Calculated properties

BaZn(CO3)2 [R-3], (10-14) surface, ending in O over O and CO, from the bulk band edges / HSE06 hybrid DFT / electron affinity (EA) 1.40 eV
GaAgSiS4 [I-4], N_S defect / DD-RSH-CAM / (0/-1) thermodynamic transition level above the valence band edge 1.40 eV / (0/-1) thermodynamic transition level below the conduction band edge 2.88 eV